We ran DFT-r2SCAN on TaMoC (Pnma) and found that its bulk modulus is 288 GPa.
We ran r2SCAN+rVV10 on cubic NaF(100) on cubic C(100) and found that its work of separation is 0.251 J/m², its shortest distance across is 2.98 Å and its interface dipole is -0.253 eV.
We ran r2SCAN+rVV10 on TaC(001) covered by Cr(110) and found that its work of separation is 3.16 J/m², its work of adhesion (at most twice the metal's surface energy) is 3.16 J/m², its contact angle is 89.5 degrees and its spacing is 1.76 Å.
We ran DFT-r2SCAN on Co2Rh2Be3Si (P-4m2) and found that its formation energy is -0.56 eV/atom.